- one As_Ti substitutional defect at 0.2 Å depth under the TiN(100) surface, As moves off-site on relaxation: rev-vdW-DF2 (remark: run without spin, though it may be magnetic) minimum As–Ti interatomic distance 2.49 Å